r2SCAN gives rhodium at the silver position in chalcopyrite silver indium sulfide (x_Rh = 12.5%) a total spin magnetic moment of the cell of 2.074 μ_B and a highest spin moment of any atom of 1.352 μ_B.
HISS gives ZrCo$_{4}$Ge$_{6}$ (I-42m, #121) a calculated E$_{gap}$ of 0.00 eV.
PBEsol gives La4Ni3PdZn2 (Cm) a volumetric mass density of 7.963 g/cm³, an average distance from each atom to its closest neighbor of 2.696 Å, an a of 7.019 Å, a unit-cell edge length b of 8.433 Å, a cell length c of 6.991 Å and a conventional-cell β of 102.4 degrees.
v2-sregTM gives a sheet of SnMoS$_{3}$Se (C2/m, #12) (number of layers: 1) (remark: doubtful) an electron work function of 5.73 eV.